| Formula | Symmetry | Functional | Result |
|---|---|---|---|
| BaSrAuGeSi2 | Fmmm | r2SCAN | minimum Si–Si interatomic distance 2.40 Å; closest Ge–Si contact distance 2.45 Å; closest Au–Si contact distance 2.46 Å; closest Ba–Ge contact distance 3.40 Å; closest Sr–Si contact distance 3.48 Å |
| CsEuS2 | P6_3/mmc, no. 194 | r2SCAN+rVV10 | closest Eu–S contact distance 2.83 Å; closest Cs–S contact distance 3.49 Å |
| C16H12O2 | P21 | r2SCAN+rVV10 | closest C–H contact distance 1.08 Å; closest C–O contact distance 1.21 Å; minimum C–C interatomic distance 1.39 Å |
| GeRb2Se3 | P-1, no. 2 | r2SCAN+rVV10 | closest Ge–Se contact distance 2.30 Å; closest Rb–Se contact distance 3.38 Å |
| CrIr3 | Pmmn, no. 59 | r2SCAN | closest Cr–Ir contact distance 2.66 Å; minimum Ir–Ir interatomic distance 2.66 Å |
| Li2O16S5 | C2/c, no. 15 | r2SCAN | closest S–O contact distance 1.42 Å; closest Li–O contact distance 1.90 Å |
| SbTa3 | Pm-3n, no. 223 | r2SCAN | minimum Ta–Ta interatomic distance 2.63 Å; closest Ta–Sb contact distance 2.95 Å |
| CrGaRu2 | Fm-3m, no. 225 | r2SCAN | closest Ru–Cr contact distance 2.58 Å; closest Ru–Ga contact distance 2.58 Å |
| Au4Ba3Ga2 | C2/m, no. 12 | r2SCAN | closest Au–Ga contact distance 2.60 Å; closest Ba–Au contact distance 3.41 Å |
| PbBi2Te2S2 | R-3m | r2SCAN+rVV10 | closest Pb–S contact distance 2.97 Å; closest Bi–S contact distance 3.01 Å; closest Bi–Te contact distance 3.03 Å |
| MnZnSb | P21/m | r2SCAN | closest Mn–Zn contact distance 2.68 Å; closest Zn–Sb contact distance 2.71 Å |
| AsIO5 | Cc, no. 9 | r2SCAN | closest As–O contact distance 1.68 Å; closest I–O contact distance 1.75 Å |
| AuBa3Ca | Pm-3m, no. 221 | r2SCAN | closest Ba–Au contact distance 3.23 Å; closest Ba–Ca contact distance 4.57 Å |
| AgBaMgPt | R3m, no. 160 | r2SCAN | closest Mg–Pt contact distance 2.70 Å; closest Mg–Ag contact distance 2.78 Å; closest Ba–Ag contact distance 3.34 Å |
| AlC4N2H4Br3 | C2/c | r2SCAN+rVV10 | closest C–H contact distance 1.08 Å; closest C–N contact distance 1.34 Å; closest Al–N contact distance 2.13 Å; closest Al–Br contact distance 2.33 Å |
| ScInGe | Cmcm | r2SCAN | closest Sc–Ge contact distance 2.79 Å; minimum In–In interatomic distance 2.87 Å |